Calculated properties

| Formula | Space group | System | Functional | Remark | Electron band mass [m_0] | experimental value |
|---|---|---|---|---|---|---|
| C14H16N2S6 | P-1 | at 4 GPa | LAK | - | 1.36 | - |
| BaZnO2 | P3121 | -0.8% biaxial strain in the (10-10) plane | GGA-PBEsol | - | 0.37 | - |
| monoclinic tungsten trioxide | #14 | - | r2SCAN+SOC | - | 0.48 | electron mass 0.9 m_e (298 K, approximate value) |
| ordered In0.5Al0.5N | #115 | pressure: 2 GPa | GLLB-SC | - | 0.20 | - |
| VZnAgO4 | #82 | - | r²SCAN | - | 1.48 | - |
| MnCa2Cl6 | #148 | - | BEEF-vdW | doubtful | 8.78 | - |
| pyrochlore Sc2Si2O7 | Fd-3m | - | r²SCAN | - | 1.81 | - |
| Ag2SiS3 | P21/c | +1% uniaxial strain along [010] | GGA-PBEsol | - | 0.23 | - |